First-principles data

| formula | space group | case | functional | remark | formation enthalpy [eV] |
|---|---|---|---|---|---|
| Sb6SeTe8 | P1 | neutral antimony vacancy (V_Sb) (site 1 of 6), 30-site supercell, all Δμ = 0 relative to the elemental phases | PBE | - | 1.70 |
| InAl2P2As | P3m1 | neutral As vacancy, 24-atom cell, from the pure elements | PBE | doubtful: it includes the strain energy of another functional's geometry | 1.50 |